Simulation summary

## CaAl2Te4 (I422)
DD-RSH-CAM results
calculated bandgap energy: 2.19 eV